First-principles data

Within OFR2, Mo2Al3 (I4/mmm) is found to have a density of states within about 0.2 eV of the Fermi level of 0.511 states/eV per atom. Hf$_4$V$_5$ (I4/mmm) was studied in DFT-PBEsol, where its density of states within about 0.2 eV of the Fermi level equals 1.576 states/eV per atom, its spin polarisation near the Fermi level equals 1.22 % and its largest spin moment on one atom equals 0.421 μB. SrCaMg$_4$O$_6$ (C2/m) (under biaxial strain of +0.5% in the (001) plane) was studied in PET-MAD-S 1.6 (machine-learned potential), where its energy relative to the unstrained cell equals 0.513 meV/atom and its mean in-plane stress, positive in tension equals 1.392 GPa. Within EAM (force field), Fe$_7$Pd (I4/mmm) (remark: without LO-TO splitting) is found to have a top optical phonon of 303 cm⁻¹.